Formula; Case; Theory; Remark; Result
reaction N2* → 2 N* on Si-terminated tetragonal MoSi2(112) precovered with 16.9 Si per nm²; supercell area of 1.24 nm²; harmonic transition-state theory on RPBE//rev-vdW-DF2; "the layer has a lower arrangement that the search missed; the surface itself rearranges; counts from the reactant's rearranged layer"; log10 of the reactive sticking coefficient at 300 °C -13.6
the reaction Ru(cymene)(tmm)* → Ru(cyclo[C(C(CH3)2)CHCHC(CH3)CHCH])(tmm)* + H* on Ru(0001) precovered with 5.0 H per nm²; 1.59 nm² cell, cymene: p-cymene, tmm: trimethylenemethane; harmonic transition-state theory on r2SCAN+rVV10//rev-vdW-DF2; "the same calculation in rev-vdW-DF2 missed its lab check on clean surfaces' barriers; the search may have missed a lower arrangement of the layer; any barrier to entering the layer is left out; may be too fast, as any rise to the separated fragments isn't counted"; common logarithm of the reaction probability per surface collision from the gas phase at 300 °C, layer blocking not included 0.0
MoF₆* → MoF₅* + F* on Mo(110) precovered with 10.7 F/nm²; supercell area of 1.12 nm²; harmonic transition-state theory on r2SCAN+rVV10//rev-vdW-DF2; "the same calculation in rev-vdW-DF2 missed its lab check on clean surfaces' barriers; the layer has a lower arrangement that the search missed; the layer rearranges into a higher form than its reference, and a lower one may exist; any barrier to entering the layer is left out; DFT didn't follow the whole path; may be too fast, as any rise to the separated fragments isn't counted"; common logarithm of the reaction probability per surface collision from the gas phase at 300 °C, layer blocking not included 0.0
surface reaction CH₃CH(CH₃)OH_ads → CH₃CH(CH₂)OH_ads + H_ads on Rh(111) with 3.0 × 10¹⁴ cm⁻² of preadsorbed PF₃; supercell area of 1.01 nm²; harmonic transition-state theory on rev-vdW-DF2; "this method missed its lab check on clean surfaces' barriers; any barrier to entering the layer is left out; may be too fast, as any rise to the separated fragments isn't counted"; common logarithm of the reaction probability per surface collision from the gas phase at 300 °C, layer blocking not included -2.1
reaction Cu(acac)2* → Cu(acac)* + acac* on Al-terminated θ-CuAl2(001) precovered with 15.9 Al per nm²; 1.83 nm² cell, acac: acetylacetonate; harmonic transition-state theory on RPBE//rev-vdW-DF2; "the saddle is mainly another motion than the bond's breaking; may be too fast, as any rise to the separated fragments isn't counted"; log10 of the reactive sticking coefficient at 300 °C 0.0
reaction Ir(EtCp)(cod)* → Ir(cod)* + (EtCp)* on Ir(111) precovered with 0.6 (EtCp) per nm²; 1.61 nm² cell, cod: 1,5-cyclooctadiene; harmonic transition-state theory on optB88-vdW//rev-vdW-DF2; "the same calculation in rev-vdW-DF2 missed its lab check on clean surfaces' barriers; a lower path, on which other bonds change too, may exist; any barrier to entering the layer is left out; the saddle is mainly another motion than the bond's breaking; may be too fast, as any rise to the separated fragments isn't counted"; common logarithm of the reaction probability per surface collision from the gas phase at 300 °C, layer blocking not included -1.7